Simulation summary

When HfZr5B3N2 (Cm, monoclinic) is calculated with PET-OMat-S (machine-learned potential), the G_H is 103.1 GPa, the Young's modulus (Voigt–Reuss–Hill average) is 254.5 GPa, the highest phonon frequency at q = 0 for the cell used in the calculation is 620.3 cm-1, the Zr6B3N2–Hf6B3N2 mixing energy (C2/m endmembers as reference) is 1.051 meV atom⁻¹, the polycrystalline Poisson's ratio ν (Hill average) is 0.234 and the v_L (polycrystal) is 6.455 km/s. We ran GGA-PBEsol on Ga5PAs2Sb2 (I-4m2, tetragonal) and found that its G_H is 37.89 GPa, its Young's modulus (Voigt–Reuss–Hill average) is 94.66 GPa, its C11 is 120.0 GPa, its C12 is 23.82 GPa, its C13 is 44.78 GPa and its C33 is 98.94 GPa. When Mg4LaCePtCu (Amm2) is calculated with PET-OMat-S (machine-learned potential), the G_H is 27.10 GPa, the Young's modulus (Voigt–Reuss–Hill average) is 69.36 GPa, the highest phonon frequency at q = 0 for the cell used in the calculation is 252.1 cm-1, the Mg4La2PtCu–Mg4Ce2PtCu mixing energy (Amm2 endmembers as reference) is -5.242 meV atom⁻¹, the polycrystalline Poisson's ratio ν (Hill average) is 0.280 and the v_L (polycrystal) is 3.930 km/s. When PdNi4Cu4 (I4/mmm, tetragonal) is calculated with EAM (force field), the G_H is 60.16 GPa, the Young's modulus (Voigt–Reuss–Hill average) is 156.3 GPa, the C11 is 230.5 GPa, the C12 is 53.64 GPa, the C13 is 106.9 GPa and the C33 is 173.3 GPa. We ran PET-OMat-S (machine-learned potential) on Mg4Bi2N (I4/mmm) and found that its G_H is 24.20 GPa, its Young's modulus (Voigt–Reuss–Hill average) is 63.74 GPa, its C11 is 84.57 GPa, its C12 is 48.93 GPa, its C13 is 41.07 GPa and its C33 is 90.72 GPa. When Ga2Te5 (Cmc21, orthorhombic) is calculated with rVV10, the G_H is 11.89 GPa, the Young's modulus (Voigt–Reuss–Hill average) is 30.22 GPa and the polycrystalline Poisson's ratio ν (Hill average) is 0.271. We ran PET-OMAD-S (machine-learned potential) on InGa4NAs4 (Cm) and found that its G_H is 39.22 GPa, its Young's modulus (Voigt–Reuss–Hill average) is 99.49 GPa, its polycrystalline Poisson's ratio ν (Hill average) is 0.268, its empirically estimated Vickers hardness is 5.923 GPa, its v_L (polycrystal) is 4.683 km/s and its S-wave velocity of the polycrystalline material is 2.635 km/s. When YSc2InC (P4/mmm, tetragonal) is calculated with PET-OMAD-S (machine-learned potential), the G_H is 75.27 GPa, the Young's modulus (Voigt–Reuss–Hill average) is 177.3 GPa, the C11 is 196.1 GPa, the C12 is 56.02 GPa, the C13 is 28.50 GPa and the C33 is 207.5 GPa.